Calculated properties

Compound & Symmetry & System & Method & Remark & Result \\
\hline
ScAl3 & Pm-3m & freestanding 0.71-nm-thick (111)-oriented thin film, 3 atomic layers thick, [1-21] transport direction, T = 300 K & RPBE on rescaled r2SCAN geometries & not checked against measurements; very sensitive to the Fermi level & ballistic Landauer conductance per width 2.73 G₀/nm; ballistic conductance normalised to cross-sectional area 0.295 ×10¹⁵ S/m²; ballistic G/A as a fraction of the bulk value 0.531; relative conductivity σ/σ_bulk (constant-τ approximation, same τ for both) 0.199 \\
a-InGaZnO4 & - & Ga atom (bonded to 4 O; to 5 O without the defect; 3.93 Å from the defect) at an O vacancy with one H 2.3 Å away (charge -1; as H on metal; the missing O was bonded to 3 In and 1 Ga; the metals nearest to the vacant site are In at 1.9 Å, In at 1.9 Å, Ga at 2.1 Å, In at 2.6 Å and Ga at 3.6 Å) & DFT-r2SCAN & such values missed their lab check; a learned potential made the glass; it may ionize in a larger cell; metals trap two of the electrons, and in HSE06 such forms are almost never as stable as charge +1 & ⁷¹Ga quadrupolar coupling constant C_Q 19.6 MHz; electric field gradient asymmetry parameter 0.09 \\
Cu & Fm-3m & (111) cleavage through a layer of substitutional Ag on Cu sites, 9.04 Ag atoms/nm² (1 per 2 primitive surface cells), charge-neutral supercell, cleaved between atomic layers 2.06 Å apart & r2SCAN+rVV10 on r2SCAN geometries & not checked against measurements & change in unrelaxed cleavage energy per Ag atom with respect to the pristine crystal -0.40 eV; maximum traction under rigid separation (estimated at the r2SCAN peak-traction opening) 19.7 GPa; relative change in peak traction compared with the pure crystal, estimated at the r2SCAN peak opening -18.1 % \\
amorphous Ga-Zn mixed oxide with a molar Ga-to-Zn ratio of 1:2 & - & O atom (bonded to 3 Zn; 3.74 Å from the defect) at interstitial H (charge -1; as a hydroxyl; nearest metals Ga at 2.4 Å, Zn at 2.4 Å, Zn at 2.5 Å, Zn at 2.6 Å and Zn at 2.7 Å) & LAK on r2SCAN geometries & such values missed their lab check; a learned potential made the glass; metals trap two of the electrons, and in HSE06 such forms are almost never as stable as charge +1 & ¹⁷O quadrupole coupling constant (C_Q) 4.21 MHz \\
oxygen vacancy (V_O) close to the interface of SnO(001) with amorphous Al2O3 & - & 3-coordinate site (bonded to Al) in a-Al2O3, 2.6 Å away from interface 2, electron chemical potential at the SnO VBM, O2 molecules as reservoir & r2SCAN+rVV10 & one site in one model; not checked against measurements & ΔH_f (q = +1) 6.73 eV; ΔH_f (q = 0) 6.37 eV \\
hydroxylated SrO-ended tetragonal SrTiO3(001) slab, 3.3 nm⁻² OH bridging two Sr plus 3.3 nm⁻² lattice OH & - & etch step *Ti + *OH + HF(g) + NH3(g) → *Ti-F + H2O(g) + NH3(g) (HF turning OH into H2O, with NH3 as the proton's relay, with its F going to Ti), surface unit cell of 1.21 nm² & ωB97M-V//r2SCAN+rVV10 & not checked against measurements; a higher saddle may lie on the way; the saddle covers only a later part of the step; the saddle covers only part of the step; the surface is metastable, as it has a lower form & reverse activation energy from the adsorbed products 0.14 eV \\
amorphous 1:4:1 indium-gallium-zinc oxide & - & O atom (bonded to 1 In and 2 Ga; 3.80 Å from the defect) at an O vacancy (charge 0; the missing O was bonded to 1 In and 2 Ga; nearest metals Ga at 1.3 Å, In at 1.9 Å, Ga at 2.0 Å, Zn at 3.3 Å and Ga at 3.4 Å) & LAK on r2SCAN geometries & such values missed their lab check; a learned potential made the glass & ¹⁷O quadrupole coupling constant (C_Q) 5.80 MHz \\
MgZn7Se8 & F-43m & Pb on Mg's site, an ordered alloy, with the pure elements as reservoirs & DFT-HSE06 & not checked against measurements & E_form (E_F at midgap) 3.22 eV; favoured charge state with the Fermi energy at the middle of the band gap 0.00 e; formation energy E_f of the defect with charge +2 for a Fermi level at the top of the valence band 1.43 eV; formation energy E_f of the defect with charge +1 for a Fermi level at the top of the valence band 2.06 eV; formation energy E_f of the defect with charge 0 for a Fermi level at the top of the valence band 3.22 eV \\
α-quartz SiO2 & P3221 & Ga on Si's site next to interstitial Li, charge +1, spin 1/2, about C1 symmetry, nucleus: O with 2 Si at 1.59 to 1.64 Å, 2.54 Å from the atom with the most spin & DFT-HSE06 & HSE06, which gave the structure, may spread the hole too far & oxygen-17 hyperfine interaction tensor eigenvalue closest to zero 8.29 MHz; ¹⁷O principal hyperfine coupling constant (middle by magnitude) 8.55 MHz; ¹⁷O A-tensor eigenvalue of largest magnitude -25.1 MHz; core correction A_1c to the ¹⁷O Fermi-contact hyperfine coupling 9.15 MHz \\
MgO & Fm-3m & N atom occupying an O lattice site complexed with a Li atom occupying a Mg lattice site, charge 0, spin 1, about C2v symmetry, nucleus: Mg with 5 O at 2.00 to 2.09 Å and 1 N at 2.25 Å, 2.25 Å from the atom with the most spin & r2SCAN on HSE06 geometries & - & magnesium-25 quadrupole coupling constant eQV_zz/h 3.47 MHz; N↑ − N↓ in the atom's Voronoi cell 0.023 electrons \\
amorphous 2:3:1 indium-gallium-zinc oxide & - & In atom (bonded to 6 O; 3.60 Å from the defect) at an O vacancy (charge +2; the missing O was bonded to 2 In, 1 Ga and 1 Zn; nearest metals In at 2.1 Å, Ga at 2.2 Å, In at 2.3 Å, Zn at 2.6 Å and In at 3.2 Å) & DFT-r2SCAN & such values missed their lab check, which had only other elements; a learned potential made the glass & ¹¹⁵In nuclear quadrupole coupling constant (C_Q) -121 MHz; electric field gradient asymmetry parameter 0.33 \\
polar orthorhombic HfO2 (space group 29) with a cation-site Ce fraction of 6.25% & - & uniform switching through the tetragonal structure, (001) film, ε_biax = +1%, one quasirandom Hf30Ce2O64 cell & r2SCAN+rVV10 & the tetragonal structure is distorted & transition-state cell volume normalized per cation site 34.24 Å³; calculated electronic band gap (at the transition state) 2.5 eV \\
aminated m-HfO2(001) (3.8 μ-NH2 nm⁻², 3.8 μ-OH nm⁻²) & - & N atom (bonded to 2 C and Hf, and to Hf of the surface) of intact adsorbed Hf(NMe2)4, θ = 0.95 nm⁻² & HSE06 ΔSCF on r2SCAN+rVV10 geometries & its lab check passed, but had no case like this; the surface is metastable, as it has a lower form; at best metastable, as a reacted form is lower & N 1s binding energy (referenced to the vacuum level of the adsorbate-free surface, calibrated to one measured line) 401.90 eV \\
AlRu & Pm-3m & adsorbed H* on the (110) facet, stepped (5 4 -1) surface without reconstruction, 10.9 Å terraces, step edges parallel to [1-11], one H for every 10.3 Å of step, at the terrace center and 2-fold coordinated by terrace Ru & DFT-PBEsol & not checked against measurements & E − E(most stable terrace site) 0.01 eV \\
polar orthorhombic (Pca21) Hf0.25Zr0.75O2 with Sc on 12.5% of the cation sites and compensating vacancies on 3.12% of the O sites & - & stress-free, one quasi-random Zr21Hf7Sc4O62 cell, uniform polarization reversal with the polar and spacer layers swapping roles & DFT-PBEsol & the same calculation in r2SCAN+rVV10 missed its lab check; real films switch at far lower fields & intrinsic coercive field from the maximum slope of the switching path, forward 8.0 MV/cm; intrinsic coercive field from max. dE/dP along the path, backward switching 3.6 MV/cm \\
the reaction AlH3(N(CH3)3)* → AlH2(N(CH3)3)* + H* on Rh(111) precovered with 6.0 Cl per nm² & - & 1.01 nm² cell & optB88-vdW//rev-vdW-DF2 & the same calculation in rev-vdW-DF2 missed its lab check on clean surfaces' barriers; an adsorbed state may be short-lived; it may split as it lands; the saddle has no imaginary mode on a rigid slab; the saddle is mainly another motion than the bond's breaking & forward barrier E_a,fwd, referenced to the adsorbed reactant 0.06 eV \\
gas-phase ion-pair formation e⁻ + VH(NHMe)3 → V(NHMe)3⁺ + H⁻ + e⁻ & - & - & CCSD(T)//ωB97X-D3(BJ) & not checked against measurements; some of this molecule's thresholds have a large triples correction & 0 K thermochemical threshold energy 7.88 eV \\
decomposition of SiH4* to SiH3* + H* over silicon-terminated tetragonal MoSi2(112) with preadsorbed fluorine (16.9 atoms/nm²) & - & 1.24 nm² surface supercell & r2SCAN+rVV10//rev-vdW-DF2 & not checked against measurements; the surface itself rearranges; the layer rearranges into a higher form than its reference, and a lower one may exist; the layer has a lower arrangement that the search missed; may include a further rebuilding of the surface & reaction energy for separately adsorbed reactants and products 0.42 eV \\
the gas-phase ion-pair formation e⁻ + V(NtBu)Br3 → VBr3⁻ + NtBu⁺ (rearranged) + e⁻ & - & - & ωB97M-V//ωB97X-D3(BJ) & not checked against measurements; far from the other functionals; the double hybrid and the other functionals disagree & 0 K thermochemical threshold energy 6.17 eV \\
wurtzite AlN & P6_3mc & interstitial N complexed with interstitial N, charge -1, spin 1/2, about C1 symmetry, nucleus: N with 2 N at 1.33 to 1.43 Å and 2 Al at 1.80 to 2.04 Å, part of the defect, 1.33 Å from the atom with the most spin & DFT-HSE06 & - & ¹⁴N isotropic hyperfine coupling constant 5.97 MHz; dipolar hyperfine coupling T of ¹⁴N (A∥ = A_iso + 2T) 12.5 MHz; ¹⁴N quadrupole coupling constant e²qQ/h 4.16 MHz; asymmetry parameter η 0.65; N↑ − N↓ in the atom's Voronoi cell 0.211 electrons; integrated s spin density inside the atomic PAW sphere 0.005 electrons \\
gaseous Rh(CH3O)2F4 & - & - & PW6B95-D3(BJ)//ωB97X-D3(BJ) & the doublet is spin-contaminated, so the true gap may be twice this & energy of the doublet relative to the quartet 6.6 kJ mol⁻¹ \\
Al2Au & Fm-3m & N at a vacancy of Au near Au on Al's site & DFT-PBEsol & not checked against measurements & formation energy relative to that of interstitial N next to a vacancy of Al -0.91 eV \\
AlRh & Pm-3m & vacancy-assisted Pd migration, occupying the Al lattice site, associated with a missing Al atom & RPBE on r2SCAN geometries & not checked against measurements; an upper bound; activation energies built on it missed their lab check & migration energy for three-dimensional diffusion 2.79 eV; peak energy of the highest impurity–vacancy exchange step, measured from the most strongly bound impurity–vacancy pair 1.60 eV \\
WSi2 & I4/mmm & interstitial Ir (Ir_i) diffusion & PBEsol on r2SCAN geometries & not checked against measurements & barrier to migration parallel to the (001) plane 3.54 eV; upper bound on the 3D migration barrier 3.91 eV \\
splitting of chemisorbed CHNH2 into adsorbed CNH2 and a hydrogen adatom on Al-terminated Ni2Al3(10-11) & - & - & rev-vdW-DF2 & not checked against measurements & reaction energy for separately adsorbed reactants and products 0.06 eV \\
amorphous In-Zn oxide (In:Zn = 1:1) & - & O atom (bonded to 1 In and 3 Zn; 2.81 Å from the defect) at an O vacancy with one H 4.1 Å away (charge -1; as H on metal; the missing O was bonded to 2 In and 2 Zn; the metals nearest to the vacant site are Zn at 1.6 Å, In at 1.8 Å, In at 2.5 Å, In at 3.1 Å and Zn at 3.3 Å) & DFT-r2SCAN & such values missed their lab check; a learned potential made the glass; metals trap two of the electrons, and in HSE06 such forms are almost never as stable as charge +1 & ¹⁷O quadrupole coupling constant (C_Q) 2.03 MHz; electric field gradient asymmetry parameter 0.58 \\
vertically stacked bilayer of SnSSe over HfSe2 (SnSSe ordered S-Sn-Se from below) at the midway point between AbC AcB and AbC BaC stacking & - & site order bottom to top, uppercase = anion, coherently strained layers & HSE06-D3(BJ) on r2SCAN+rVV10 geometries & not checked against measurements; sensitive to the layer spacing, which this method didn't relax & total energy minus that of the AbC AcB-stacked structure 29.29 meV per unit cell \\
Si_Ti in the TiN(001)/m-HfO2(010)/TiN(001) stack with 7.5 excess O per nm² & - & site in the electrode's interface layer (interface 1), CN(N) = 5, CN(O) = 1, 9.4×10¹³ cm⁻² & LAK & one site in one model; another form of the defect shifts it differently; only its sign was checked against measurements & ΔSBH for electrons (positive = increase in effective work function) -0.04 eV \\
monoclinic ZrO2 & P21/c & La on Zr's site next to N on O's site, charge -1, spin 1/2, on the O site with 4 Zr at a mean 2.21 Å, about C1 symmetry, nucleus: O with 4 Zr at 2.12 to 2.36 Å, 2.6 Å from the atom with the most spin & PBEsol on HSE06 geometries & this charge is never the stable one & isotropic part of the ¹⁷O hyperfine tensor -12.9 MHz; ¹⁷O dipolar hyperfine coupling T (A∥ = a_iso + 2T) -7.28 MHz; ¹⁷O quadrupolar coupling constant C_Q -0.88 MHz; N↑ − N↓ in the atom's Voronoi cell 0.045 electrons \\
Zn–Te bond cleavage in Zn(OH)(H2O)2-TeH (a cluster model of ZnTe) by HF in aqueous solution & - & explicit solvation by 3 further H2O, 1 mol dm⁻³ etchant, mechanism in which the metal first coordinates the new ligand & ωB97M-V/C-PCM//B3LYP-D4 & this method missed its lab check; the change with temperature is unreliable; a structure keeps a stray imaginary mode; the metal has fewer neighbors than in many solids, so may react far more easily than its film; the metal may hold too few waters; ωB97M-V's barriers on metals are below measured ones & log10 of the per-bond transition state theory rate in s⁻¹ at 80 °C in 1 M etchant 5.5 \\
diamond cubic Si & - & Li in an interstitial position complexed with Au on a lattice site, charge +1, spin 3/2, about C3v symmetry, nucleus: Si with 4 Si at 2.34 to 2.40 Å and 1 Li at 2.45 Å, 4.02 Å from the atom with the most spin, mean of 3 alike & DFT-HSE06 & the ground state is unsure & N↑ − N↓ in the atom's Voronoi cell 0.044 electrons; integrated s spin density inside the atomic PAW sphere 0.001 electrons; integrated p spin density inside the atomic PAW sphere 0.015 electrons; N_d↑ − N_d↓ in the atom's PAW sphere 0.004 electrons \\
amorphous Ga-Zn oxide (Ga:Zn = 5:1) & - & O atom (bonded to 3 Ga; 3.98 Å from the defect) at an O vacancy (charge 0; the missing O was bonded to 3 Ga; nearest metals Ga at 1.6 Å, Ga at 1.7 Å, Ga at 2.3 Å, Ga at 3.2 Å and Ga at 3.3 Å) & LAK on r2SCAN geometries & such values missed their lab check; a learned potential made the glass; includes a lasting rearrangement of the glass & ¹⁷O quadrupole coupling constant (C_Q) 3.63 MHz \\